Calculated properties

| Compound | Symmetry | Method | Remark | Result |
|---|---|---|---|---|
| Pb$_{3}$GeSe$_{4}$ | #139 | DFT-r2SCAN | - | ρ$_{calc}$ 7.531 g/cm3; mean NN distance 2.964 Å; lattice parameter a 6.066 Å; c lattice constant 12.11 Å; average of the 6 shortest interatomic distances from the Ge site 2.975 Å |
| PtAuPb$_{2}$ | #164 | DFT-r2SCAN | doubtful | ρ$_{calc}$ 13.92 g/cm3 |
| Mn2ZnAu3 | Cmmm | DFT-PBEsol | - | ρ$_{calc}$ 13.72 g/cm3; mean NN distance 2.694 Å; lattice parameter a 4.609 Å; unit-cell edge length b 13.85 Å; c lattice constant 2.905 Å; average of the 12 shortest interatomic distances from the Zn site 2.836 Å |
| LuHf2NbO8 | I-4m2 | DFT-HSE06 | - | ρ$_{calc}$ 7.847 g/cm3; mean NN distance 1.960 Å; lattice parameter a 6.837 Å; c lattice constant 6.817 Å; average of the 4 shortest interatomic distances from the Lu site 2.061 Å |
| MgHgCdTe$_{3}$ | #156 | DFT-r2SCAN | - | ρ$_{calc}$ 5.719 g/cm3; mean NN distance 2.821 Å; lattice parameter a 4.624 Å; c lattice constant 22.58 Å; average of the 4 shortest interatomic distances from the Te site 2.829 Å |
| C20H8I2Mn2O8S2 | P-1 | r2SCAN+rVV10 | - | ρ$_{calc}$ 2.353 g/cm3; mean NN distance 1.250 Å; lattice parameter a 8.261 Å; unit-cell edge length b 8.844 Å; c lattice constant 9.409 Å; mean distance between the I site and its first-shell neighbors 2.099 Å |
| Ti4AuAsO2 | P-6m2 | DFT-r2SCAN | - | ρ$_{calc}$ 7.724 g/cm3; mean NN distance 2.264 Å; lattice parameter a 3.191 Å; c lattice constant 12.07 Å; average of the 6 shortest interatomic distances from the O site 2.131 Å |
| AuCuCl$_{6}$ | #148 | DFT-r2SCAN | - | ρ$_{calc}$ 4.406 g/cm3; mean NN distance 2.391 Å; lattice parameter a 6.146 Å; c lattice constant 16.36 Å; average of the 2 shortest interatomic distances from the Cl site 2.398 Å |